crystal, symmetry, case, theory, result
Sn2CSiO8, C2, -, DFT-PBE, ρ 3.925 g cm⁻³; mean nearest-neighbor separation 1.598 Å; lattice constant a 6.892 Å; length of lattice vector b 6.801 Å; c 7.321 Å; cell angle beta (conventional cell) 90.95 degrees
MoS4V, -, 2D slab, optB86b-vdW, work function φ 6.09 eV
orthorhombic HfNbO8Ti2, Pmmm, -, DFT-r2SCAN, formation energy per atom -3.34 eV atom⁻¹
Hf2S5Se3Zr2, -, "2D slab, +1.5% biaxial strain in its plane", DFT-PBE, "hole conductivity effective mass (directional harmonic mean) 0.222 m0; strain energy per atom 4.316 meV/atom; average in-plane stress σ2D (+ tensile, − compressive) 1.234 N/m"